Computed values

Task: estimate the r2SCAN+rVV10 result for Cs6Po2Se (space group Immm).
Answer: hole mass (along b) 2.8 m_e, hole mass (along a) 4.8 m_e and hole mass (along c) 5.9 m_e

Q: What does r²SCAN give for RhIrAl2 (space group Fm-3m)?
A: The shear modulus is 113 GPa, the Young's modulus is 293 GPa, the Poisson ratio is 0.29, the density is 10.9 g/cm³, the hydrostatic bulk modulus is 233 GPa and the universal anisotropy index is 0.17.

Q: What does r2SCAN shifted to the HSE06 gap give for BaRuO4Br (space group C2/m)?
A: The computed onset above band gap is 0.09 eV, the onset of direct absorption at 10 per μm is 1.56 eV, the direct absorption at 589 nm is 8.6 per μm and the efficiency of an ideal solar cell 0.5 μm thick by direct absorption is 22.6 %.

Q: What does r²SCAN give for BaSb2O6 (space group P-31m)?
A: The electrons per atom (filled shells, Ba 5p) is 6.0, the band centre from the valence band top (filled shells, Ba 5p) is -9.54 eV, the electrons per atom (filled shells, Sb 5s) is 0.7, the band centre from the valence band top (filled shells, Sb 5s) is -7.18 eV, the electrons per atom (filled shells, Sb 5p) is 1.1 and the band centre from the valence band top (filled shells, Sb 5p) is -3.76 eV.

Q: What does HSE give for Na3PmTb2Te6 (space group C2/m) (remark: 4f levels left out)?
A: The computed band gap is 1.73 eV.

Task: estimate the r²SCAN result for barium stannate (space group P21/c).
Answer: distance to the next valence band 0.00 eV

Q: What does r²SCAN give for alpha-Na2PtO3 (space group C2/c)?
A: The mean Bader charge (Na) is 0.87 e, the mean Bader charge (Pt) is 1.50 e and the mean Bader charge (O) is -1.08 e.

Task: estimate the r²SCAN result for CsMnAs (space group P4/nmm).
Answer: mean field temperature 987 K, Curie Weiss temperature -1710 K, magnon bandwidth 110 meV and slowest magnon speed 9.7 km/s

Task: estimate the r²SCAN result for Ba3SrZn (space group P21/m).
Answer: nearest neighbours (Zn–Zn) 2.49 Å, nearest neighbours (Ba–Zn) 3.45 Å and nearest neighbours (Ba–Sr) 4.22 Å

Q: What does r²SCAN give for Zr6CO2N3 (space group C2/m)?
A: The elastic constant (C44) is 162 GPa, the elastic constant (C55) is 156 GPa, the elastic constant (C66) is 118 GPa, the elastic constant (C15) is -40.6 GPa, the elastic constant (C25) is 38.9 GPa and the elastic constant (C35) is 0.8 GPa.

Q: What does r²SCAN give for NiCu4Au5 (space group P4/mmm)?
A: The mean interband ε2 from 800 to 2500 nm is 26.

Q: What does r2SCAN+rVV10 give for C10H10Cl2N2O4 (space group P21/c)?
A: The field gradient Vzz (N) is -7.49 ×10²¹ V/m², the field gradient's asymmetry (N) is 0.34, the quadrupole coupling size (N) is 3.70 MHz, the highest NQR line (N) is 3.09 MHz, the field gradient Vzz (Cl) is 34.8 ×10²¹ V/m² and the field gradient's asymmetry (Cl) is 0.06.

Q: What does r2SCAN shifted to the HSE06 gap give for Sr2CaIrO6 (space group P21/c)?
A: The computed onset above band gap is 0.41 eV, the onset of direct absorption at 10 per μm is 2.37 eV, the direct absorption at 589 nm is 0.48 per μm and the efficiency of an ideal solar cell 0.5 μm thick by direct absorption is 16.0 %.

Q: What does r²SCAN give for MgTa2Co2 (space group P4/mbm)?
A: The reflectance (450 nm) is 53 %, the reflectance (550 nm) is 52 %, the reflectance (633 nm) is 54 % and the reflectance (650 nm) is 54 %.

Task: estimate the r²SCAN result for CaMg5Pt2 (space group Immm).
Answer: electrons per atom (filled shells, Pt 5d) 9.5 and band centre from the Fermi level (filled shells, Pt 5d) -3.37 eV

Q: What does r²SCAN give for KMgGaF6 (space group Imma)?
A: The electrons per atom (filled shells, K 3p) is 6.0, the band centre from the valence band top (filled shells, K 3p) is -10.31 eV, the electrons per atom (filled shells, Ga 4s) is 0.4, the band centre from the valence band top (filled shells, Ga 4s) is -5.36 eV, the electrons per atom (filled shells, Ga 4p) is 0.6 and the band centre from the valence band top (filled shells, Ga 4p) is -3.23 eV.

Q: What does r2SCAN shifted to the HSE06 gap give for CsAl(SeO4)2 (space group P-3)?
A: The refractive index at long wavelengths is 1.65, the electronic permittivity is 2.71, the refractive index at 589 nm is 1.66, the birefringence at long wavelengths is 0.013, the birefringence at 589 nm is 0.014 and the Abbe number is 57.

Q: What does r2SCAN+rVV10 give for Tl2(SeH)I (space group P21/m)?
A: The energy above hull is 14 meV/atom, the cohesive energy is 2.66 eV/atom, the density is 7.01 g/cm³ and the formation energy with spin-orbit coupling is -0.365 eV/atom.

Q: What does r²SCAN give for V3Se4 (space group P63/m)?
A: The formation energy is -1.00 eV per atom.

Task: estimate the r²SCAN result for In3Ga3Sn (space group P63/m).
Answer: computed band gap with spin-orbit coupling 0.00 eV

Task: estimate the r²SCAN result for CsIn(SO4)2 (space group P-3).
Answer: mean Bader basin volume (Cs) 36.4 Å³, mean Bader basin volume (In) 11.2 Å³, mean Bader basin volume (S) 3.5 Å³ and mean Bader basin volume (O) 16.3 Å³

Task: estimate the r²SCAN result for the 121Sb nuclear gamma resonance (NGR) spectrum of Fe3V2Sb(PO4)6 (space group R3).
Answer: isomer shift against InSb (Sb) 9.29 mm/s, quadrupole coupling (Sb) 0.02 mm/s, field gradient Vzz (Sb) -0.055 ×10²¹ V/m² and field gradient's asymmetry (Sb) 0.00

Q: What does r²SCAN give for Ba2InO3Cl (space group P4/nmm)?
A: The electron mass (in the ab plane) is 0.32 m_e and the electron mass (along c) is 0.74 m_e.

Task: estimate the HSE result for FeTaSe3 (space group Cmc21).
Answer: computed least direct gap 0.34 eV